Computed values

a-Ni0.50Si0.50/Si interface model 3 with Sn_Si in plane 3 (site 1, 4 Si in the first shell); HSE06 (VASP, unrelaxed); segregation energy ΔE_seg vs. bulk 0.172 eV; n-SBH change -0.0242 eV
Σ3(112) molybdenum grain boundary with oxygen segregated to interstitial site 1; LDA (SIESTA, on a learned potential's structure, single-ζ); specific resistance 0.9974 fΩ m²
In for Si in plane 3 (site 4, with 4 Si as neighbours) at a contact of amorphous Ti0.33Si0.67 on Si, sample 3; r²SCAN (VASP, relaxed); segregation energy ΔE_seg vs. bulk -0.668 eV; n-SBH change 0.554 eV; V_doped − V_undoped 7.81 Å^3
S_Si defect coordinated to 1 Ti and 4 Si at site 2 in plane 2 of Si/a-Ti0.50Si0.50 junction sample 26; r2SCAN; V_doped − V_undoped 4.43 Å^3; E_res after dopant removal 0.00088 eV; absolute residual ΔV after dopant removal 0.24 Å^3